Computed values

ZrTaSn2S8 (zirconium tantalum tin sulfide) (space group P2/m, monoclinic) was studied in r2SCAN, where its DOS near EF (about ±0.4 eV) equals 0.235 states/eV per atom. Li substituting for Ag (Li_Ag) in intermetallic AuAgIn4 (space group P4/mmm, tetragonal) (1-in-4 replacement) was studied in HSE06, where its DOS near EF (about ±0.4 eV) equals 0.303 states/eV per atom.